When HgZn5Si6As12 [I-4] (gap: own, wavelength: 800, thickness: 500) is calculated with r2SCAN with independent particles and r2SCANh's gap, at 800 nm, the real part of the refractive index at 800 nm (provided the direct gap exceeds the photon energy) is 3.51 and the birefringence Δn at 800 nm for a photon energy below the direct gap is 0.027.